DFT results

interstitial H near the interface of SiO₂ with the ±c faces of 4H-SiC, 0.3 Å into the amorphous SiO2 from interface 2, the C face, (000-1), of 4H-SiC against SiO2, bonded to 1 C + 1 Si at charge +1, bonded to 1 Si at charge -1 by hybrid DFT (HSE06) (remark: one site in one model; not converged with the cell's size; its depth differs with its charge; this method missed its lab check; includes rebonding) => Franck–Condon level for 0 → -1 above the valence band top of 4H-SiC 3.88 eV, structural relaxation energy after vertical charging, q = 0 to q = -1 1.86 eV, 1D configuration coordinate offset ΔQ, charge states 0/-1 13.5 amu^½ Å